Relaxed structures from a DFT study of interstitial C near the interface of Al2O3 on 4H-SiC(0001)

They can include metastable forms and reference structures, such as a clean host or a free molecule. Learned potentials proposed many of the starting structures, and made any amorphous part.

A periodic cell (Al100C151H8O162Si150, charge -2), relaxed in HSE06:
571
Lattice="10.6706 11.0892 0 -11.5242 11.0892 0 0.2194 0.2714 24.2736" pbc="T T T"
C 7.724 11.859 0.101
C -0.794 3.059 0.216
C -3.812 3.727 0.213
C -4.615 6.65 0.232
C 0.436 8.179 0.203
C -5.504 9.622 0.194
C 5.567 9.582 0.239
C -3.339 11.877 0.17
C -1.205 14.179 0.221
C -4.213 14.812 0.248
C -7.242 15.478 0.169
C 3.834 15.548 0.227
C -5.064 17.718 0.233
C -0.003 19.3 0.219
C 0.043 0.053 0.285
C 3.454 7.443 0.314
C -7.677 7.511 0.29
C -2.414 8.898 0.27
C 2.612 10.327 0.262
C -8.511 10.459 0.299
C -0.409 11.188 0.277
C -6.347 12.58 0.343
C 4.734 12.575 0.295
C 1.784 13.401 0.264
C -2.879 19.98 0.268
C 1.287 5.191 0.383
C -1.647 5.953 0.436
C -9.305 13.392 0.352
C 0.852 16.324 0.378
C -2.077 17.063 0.447
Si 0.45 1.816 0.849
Si -2.517 2.496 0.776
Si 4.737 6.114 0.792
Si -6.365 6.19 0.788
Si -4.2 8.391 0.806
Si 6.874 8.369 0.819
Si 0.899 9.895 0.834
Si 8.976 10.661 0.849
Si -5.025 11.344 0.821
Si 6.035 11.328 0.802
Si 3.02 12.051 0.84
Si 0.038 12.923 0.842
Si -2.912 13.595 0.813
Si 5.148 14.33 0.834
Si -3.382 5.427 0.902
Si 1.664 6.971 0.887
Si -7.171 9.198 0.913
Si 3.884 9.182 0.943
Si -10.228 9.883 0.908
Si -2.095 10.668 0.899
Si -5.913 14.327 0.861
Si -3.803 16.519 0.912
Si 1.265 18.1 0.877
Si 2.638 4.016 0.992
Si -1.188 7.68 0.986
Si -8.033 12.14 0.998
Si 2.185 15.102 0.994
Si -1.622 18.782 0.993
Si -0.407 4.708 1.059
Si -0.828 15.822 1.064
C -2.513 2.499 2.718
C -6.368 6.216 2.722
C 4.736 6.186 2.724
C -4.199 8.421 2.729
C 6.898 8.409 2.736
C -5.06 11.367 2.746
C 6.029 11.363 2.725
C -2.924 13.596 2.746
C 5.16 14.336 2.745
C 0.482 1.778 2.759
C 2.613 3.996 2.846
C -3.378 5.449 2.792
C 1.743 6.943 2.779
C -1.222 7.682 2.848
C -7.209 9.188 2.79
C 3.892 9.155 2.813
C -10.188 9.908 2.795
C 0.882 9.908 2.76
C -2.092 10.642 2.79
C 9.008 10.649 2.754
C -8.057 12.128 2.842
C 3.026 12.117 2.754
C 0.06 12.88 2.76
C -5.925 14.334 2.769
C 2.174 15.089 2.843
C -3.798 16.542 2.803
C 1.316 18.044 2.785
C -0.391 4.715 2.89
C -0.813 15.818 2.896
C -1.65 18.782 2.853
Si -1.24 1.284 3.382
Si -2.116 4.21 3.428
Si -5.093 4.972 3.384
Si 3.042 5.731 3.417
Si -2.945 7.182 3.407
Si -5.916 7.931 3.37
Si 5.18 7.916 3.377
Si -8.914 8.674 3.419
Si 2.17 8.682 3.404
Si -0.806 9.421 3.42
Si -3.791 10.142 3.395
Si 7.301 10.141 3.376
Si -6.756 10.893 3.422
Si 4.318 10.889 3.388
Si -9.776 11.63 3.42
Si 1.324 11.627 3.385
Si -1.653 12.372 3.392
Si -4.632 13.096 3.375
Si 6.449 13.095 3.356
Si 3.466 13.834 3.399
Si -7.615 13.857 3.442
Si -2.532 15.307 3.44
Si -5.507 16.058 3.402
Si 2.611 16.825 3.409
Si -3.369 18.273 3.417
Si -1.235 20.515 3.42
Si 0.903 3.484 3.451
Si 0.047 6.455 3.462
Si 0.474 14.577 3.456
Si -0.373 17.553 3.465
C 0.905 3.488 5.332
C -2.099 4.226 5.317
C 3.038 5.723 5.311
C 0.052 6.452 5.338
C -2.946 7.191 5.303
C -5.926 7.933 5.28
C 5.174 7.923 5.285
C 2.176 8.669 5.302
C -0.806 9.418 5.311
C -3.796 10.144 5.294
C 7.302 10.144 5.28
C -6.777 10.891 5.31
C 4.316 10.891 5.287
C -9.772 11.63 5.31
C 1.327 11.627 5.291
C -1.656 12.374 5.298
C 9.436 12.374 5.289
C -4.645 13.102 5.285
C 6.447 13.101 5.269
C 3.466 13.843 5.299
C -7.627 13.85 5.325
C 0.478 14.581 5.335
C -2.522 15.319 5.327
C -5.507 16.066 5.299
C 5.585 16.067 5.287
C 2.611 16.812 5.307
C -0.374 17.547 5.342
C -3.37 18.282 5.309
C 1.758 19.76 5.313
C -1.233 20.514 5.309
Si 0.471 1.766 5.935
Si 2.613 3.995 5.937
Si -0.385 4.723 5.94
Si -3.378 5.468 5.922
Si 4.746 6.211 5.93
Si 1.757 6.949 5.943
Si -1.237 7.693 5.928
Si -4.224 8.424 5.923
Si 6.873 8.424 5.921
Si -7.203 9.164 5.927
Si 3.891 9.163 5.912
Si 0.902 9.904 5.924
Si -2.089 10.648 5.918
Si 9.003 10.65 5.916
Si -5.069 11.377 5.919
Si 6.021 11.377 5.904
Si -8.062 12.121 5.928
Si 3.033 12.119 5.912
Si 0.052 12.854 5.931
Si -2.946 13.595 5.928
Si 8.143 13.593 5.921
Si -5.914 14.342 5.924
Si 5.175 14.339 5.908
Si 2.189 15.08 5.928
Si -0.808 15.815 5.945
Si -3.799 16.559 5.929
Si 4.318 17.301 5.922
Si 1.334 18.036 5.945
Si -1.663 18.785 5.93
Si 0.476 20.992 5.932
C 0.476 1.765 7.82
C 2.611 3.994 7.823
C -0.384 4.725 7.825
C -3.366 5.476 7.806
C 4.745 6.214 7.818
C 1.756 6.941 7.828
C -1.235 7.697 7.807
C -4.228 8.426 7.811
C 6.869 8.428 7.809
C -7.21 9.166 7.822
C 3.886 9.167 7.812
C 0.907 9.897 7.812
C -2.092 10.651 7.805
C 9.003 10.652 7.803
C -5.081 11.376 7.804
C 6.015 11.376 7.794
C -8.064 12.123 7.811
C 3.035 12.124 7.801
C 0.054 12.856 7.818
C -2.954 13.598 7.818
C 8.14 13.597 7.813
C -5.916 14.349 7.81
C 5.181 14.348 7.801
C 2.189 15.081 7.818
C -0.808 15.816 7.828
C -3.792 16.566 7.81
C 4.319 17.303 7.815
C 1.332 18.028 7.83
C -1.662 18.788 7.807
C 0.479 20.983 7.817
Si -0.82 2.992 8.434
Si -1.662 5.978 8.444
Si 0.472 8.171 8.449
Si -2.522 8.925 8.44
Si 8.574 8.925 8.438
Si 2.608 10.406 8.447
Si -0.376 11.125 8.432
Si -3.385 11.87 8.438
Si 7.708 11.869 8.437
Si -6.351 12.621 8.423
Si 4.746 12.62 8.419
Si -9.337 13.357 8.445
Si 1.765 13.355 8.443
Si -1.242 14.082 8.435
Si -7.201 15.576 8.44
Si 3.899 15.574 8.437
Si -2.087 17.067 8.443
Si -0.806 22.211 8.436
Si 1.325 5.217 8.459
Si -4.641 6.701 8.455
Si 3.462 7.444 8.453
Si -5.503 9.654 8.46
Si 5.592 9.655 8.455
Si -8.491 10.403 8.453
Si -4.214 14.858 8.457
Si 6.881 14.857 8.455
Si 0.903 16.302 8.458
Si -5.068 17.79 8.455
Si 3.037 18.53 8.455
Si 0.045 19.255 8.45
C -0.832 2.979 10.312
C -1.644 5.998 10.315
C -4.635 6.7 10.339
C 3.452 7.441 10.35
C 0.481 8.161 10.344
C -2.527 8.935 10.317
C 8.569 8.934 10.315
C -0.372 11.113 10.314
C -3.409 11.866 10.331
C 7.687 11.866 10.333
C -6.354 12.636 10.29
C 4.747 12.636 10.292
C -1.258 14.07 10.316
C -7.203 15.573 10.332
C 3.901 15.57 10.334
C -2.073 17.085 10.312
C -5.063 17.787 10.339
C 0.052 19.24 10.342
C -0.8 22.196 10.32
C 1.321 5.203 10.366
C -5.514 9.65 10.364
C 5.581 9.651 10.361
C -8.495 10.416 10.357
C 2.607 10.421 10.352
C -9.332 13.366 10.353
C 1.77 13.364 10.355
C -4.209 14.882 10.371
C 6.892 14.883 10.374
C 0.899 16.285 10.365
C 3.026 18.527 10.351
Si 0.469 1.755 10.896
Si 2.619 4.001 10.946
Si -0.417 4.719 10.939
Si 4.758 6.216 10.94
Si 0.905 9.88 10.948
Si -2.101 10.655 10.908
Si 8.992 10.651 10.912
Si -8.041 12.15 10.95
Si 0.044 12.847 10.897
Si -2.976 13.586 10.896
Si 8.124 13.586 10.901
Si 5.193 14.348 10.927
Si -5.911 14.351 10.92
Si 2.199 15.085 10.948
Si -0.842 15.81 10.939
Si 4.334 17.303 10.94
Si -3.314 5.543 11.037
Si 1.75 6.919 10.969
Si -1.242 7.722 10.961
Si -4.224 8.418 10.997
Si 6.871 8.418 10.991
Si -7.223 9.162 10.956
Si 3.873 9.164 10.955
Si -5.124 11.382 10.969
Si 5.972 11.381 10.977
Si 3.062 12.15 10.959
Si -3.742 16.627 11.031
Si 1.324 18 10.966
Si -1.674 18.805 10.958
Si 0.474 20.955 10.953
H 0.494 1.716 12.37
H 4.729 6.188 12.43
H 0.068 12.804 12.372
H 4.304 17.275 12.431
O -0.534 4.644 12.521
O -2.02 10.746 12.54
O 9.068 10.732 12.544
O -0.964 15.757 12.52
O 2.766 4.025 12.624
O 1.839 6.878 12.632
O -1.346 7.905 12.611
O -4.181 8.29 12.594
O 6.908 8.286 12.586
O -7.341 9.261 12.604
O 3.753 9.257 12.604
O 0.886 9.693 12.591
O -5.35 11.446 12.595
O 5.749 11.441 12.606
O -7.902 12.242 12.621
O 3.208 12.245 12.632
O -3.106 13.52 12.553
O 8.011 13.523 12.562
O -5.933 14.283 12.588
O 5.182 14.27 12.6
O 2.36 15.106 12.628
O 1.414 17.95 12.628
O -1.785 18.98 12.608
O 0.45 20.733 12.595
O -3.105 5.725 12.66
O -3.525 16.794 12.659
Al -6.848 10.838 13.46
Al 4.255 10.825 13.491
Al -2.977 7.435 13.558
Al -7.535 14 13.557
Al 3.586 13.986 13.568
Al -3.422 18.527 13.561
Al -1.729 4.083 13.676
Al 2.022 8.502 13.684
Al -0.921 9.448 13.693
Al -4.633 13.451 13.74
Al -2.196 15.232 13.662
Al 1.571 19.574 13.676
Al -1.333 20.491 13.704
Al 9.144 12.112 13.76
Al -1.973 12.153 13.75
Al 6.484 13.444 13.756
Al 2.544 5.444 13.937
Al 2.141 16.522 13.924
O -0.764 2.598 14.146
O -1.222 13.737 14.129
O -0.622 11.142 14.412
O 10.521 11.101 14.379
O -3.351 3.773 14.579
O -2.383 8.908 14.615
O -8.404 10.165 14.569
O 2.729 10.157 14.586
O -3.583 12.124 14.598
O 7.533 12.114 14.614
O -6.411 13.037 14.612
O -3.814 14.878 14.564
O -2.813 19.985 14.62
O 3.908 4.402 14.728
O 2.878 7.097 14.733
O 4.691 13.031 14.655
O 3.505 15.49 14.734
O 2.471 18.197 14.708
O 0.491 8.796 14.771
O -9.472 12.835 14.847
O 0.037 19.753 14.784
Al -9.975 11.13 14.874
Al 1.102 11.058 14.858
O 1.578 12.79 14.855
O 0.823 15.685 14.93
O 1.257 4.581 14.963
Al 0.262 13.925 15.043
O -1.799 16.363 15.044
Al 0.708 2.841 15.064
O -1.316 5.206 15.059
O -5.941 10.447 15.09
O 5.179 10.422 15.108
O -3.448 6.824 15.244
O -3.957 17.931 15.219
Al -3.136 5.136 15.727
Al -3.684 16.246 15.716
Al -4.433 11.191 15.781
Al 6.657 11.196 15.795
Al -0.312 16.641 15.92
Al 0.143 5.515 16.009
Al -7.269 9.656 16.034
Al 3.854 9.626 16.073
Al -2.92 8.399 16.229
Al -6.823 12.512 16.228
Al -3.385 19.48 16.234
Al 4.283 12.546 16.302
Al -7.133 15.504 16.423
Al 4.014 15.525 16.432
Al 2.849 7.187 16.503
Al 2.496 18.306 16.459
O -0.098 2.416 16.647
O 0.981 6.924 16.614
Al 0.416 8.659 16.621
O -10.489 10.724 16.592
O 0.609 10.66 16.601
O -0.563 13.542 16.62
Al -0.026 19.721 16.618
O -5.352 15.464 16.711
O 5.813 15.476 16.749
O 0.634 17.955 16.716
O 4.551 7.993 16.824
O -6.531 8.079 16.826
O -8.776 8.908 16.805
O 2.346 8.914 16.856
O -3.718 10.026 16.886
O 7.346 10.022 16.902
O -5.183 12.46 16.866
O 5.956 12.513 16.894
O 3.501 11.146 16.994
O -7.646 11.152 16.96
O -7.501 13.885 17.142
O -1.795 19.567 17.132
O -1.367 8.464 17.159
O 3.581 13.932 17.177
O 2.855 16.706 17.234
O -2.193 5.077 17.313
O 3.23 5.55 17.291
O -2.793 16.164 17.297
Al -0.213 12.036 17.458
Al 0.269 0.979 17.602
Al -1.631 14.712 17.644
O -0.252 15.903 17.564
O 0.357 4.738 17.668
O -3.778 7.469 17.726
Al -4.721 14.03 17.652
Al 6.443 14.053 17.719
O -4.225 18.549 17.714
Al -1.03 3.581 17.773
Al -9.157 10.473 17.824
Al 1.987 10.541 17.861
O -3.057 13.644 17.885
O 8.131 13.739 18.078
Al 5.614 7.704 18.236
Al -5.435 7.835 18.217
Al 1.286 16.55 18.246
O 1.37 12.259 18.263
Al -2.446 6.469 18.364
O -1.477 11.355 18.447
O -9.641 12.181 18.391
Al -2.918 17.55 18.391
Al 1.89 5.17 18.49
O 0.613 9.023 18.615
O 9.713 11.219 18.552
Al -8.22 13.207 18.611
Al 2.623 13.435 18.597
O 0.166 20.217 18.603
Al -3.864 10.348 18.688
Al 7.087 10.298 18.697
O -5.46 9.513 18.92
Al -1.125 8.971 18.998
O 5.588 9.391 18.965
O 1.72 14.923 19.036
Al -1.626 20.185 18.957
O -0.436 2.588 19.235
O 2.361 3.531 19.206
O -1.181 14.027 19.243
O -8.334 10.001 19.277
O 5.731 14.613 19.345
O -1.243 7.189 19.423
O 2.648 10.108 19.396
Al 8.709 12.521 19.376
Al -2.358 12.624 19.379
O -5.312 14.499 19.356
O -1.729 18.35 19.417
O 5.464 6.356 19.502
O -5.729 6.525 19.531
O 6.987 11.887 19.468
O -6.881 12.268 19.45
O 8.214 9.335 19.611
O -2.774 9.363 19.633
O -4.133 11.924 19.553
O 1.232 17.714 19.644
Al -6.738 10.469 19.682
O -2.966 5.514 19.76
O 1.706 6.408 19.777
Al 1.838 8.418 19.834
O -3.345 16.564 19.801
Al 1.385 19.597 19.828
O 3.665 12.709 19.854
Al -4.629 5.175 19.958
O 3.621 8.001 19.95
Al 4.19 9.681 19.964
Al 0.31 14.378 19.973
Al -4.998 16.13 19.991
Al 1.015 2.855 20.162
Al -5.488 13.065 20.453
Al 5.255 13.376 20.542
O -7.679 8.214 20.624
Al -1.672 6.273 20.942
Al 4.286 6.733 20.943
O 0.86 13.031 20.852
Al -2.108 17.422 20.957
O -1.329 20.803 21.005
Al -6.657 6.965 21.088
O -0.712 9.679 21.054
O -1.791 12.209 21.101
O -10.005 12.458 21.084
O 0.08 15.628 21.128
O 0.668 4.193 21.217
O 9.153 12.243 21.212
O 3.59 5.083 21.285
Al 8.474 9.197 21.413
Al -2.455 9.255 21.446
Al 1.028 17.113 21.429
Al 1.574 5.855 21.544
O -6.549 10.376 21.455
Al 10.704 11.379 21.497
Al -0.017 11.518 21.528
Al 2.533 12.863 21.547
O 0.974 20.255 21.513
O 1.561 8.806 21.555
O 4.343 10.249 21.631
O -6.991 13.488 21.648
O 2.925 16.714 21.635
O -2.805 7.44 21.67
O 4.086 14.036 21.723
O -3.364 18.509 21.674
O -4.641 5.218 21.785
O -0.117 6.766 21.797
O -4.184 13.417 21.797
O 6.711 13.439 21.762
O -5.053 16.175 21.818
O -0.55 18.092 21.769
O 5.507 7.795 21.933
O -5.353 7.94 21.885
O -1.893 4.679 22.02
O 7.161 10.325 21.959
O -3.735 10.396 21.994
O 1.856 11.295 21.973
Al -8.036 9.347 22.071
Al -8.479 12.48 22.127
O -2.298 15.865 22.099
Al 7.741 12.02 22.336
Al -3.02 12.038 22.4
Al -3.492 3.964 22.516
O 3.017 6.956 22.474
Al 0.027 8.484 22.456
Al -5.27 9.667 22.489
Al -0.456 19.764 22.526
Al -4.181 6.842 22.567
Al 5.663 9.538 22.565
Al 2.713 9.883 22.569
Al -3.83 15.027 22.558
Al -7.478 15.051 22.561
Al -4.733 17.847 22.554
Al -0.287 4.236 22.73
Al 3.408 15.331 22.7
Al -0.687 15.385 22.747
O -8.317 10.939 23.078
O -11.143 11.255 23.149
O 2.149 13.975 23.091
O -2.232 20.215 23.139
O -7.583 8.049 23.153
C 3.292 7.975 23.238
O -1.721 9.071 23.166
O -0.547 11.575 23.178
O -8.848 13.852 23.179
O 0.78 16.421 23.233
O 1.238 5.179 23.264
H -6.143 12.84 23.523
H 4.945 12.864 23.475
H -1.368 6.283 23.623
H -1.808 17.398 23.635
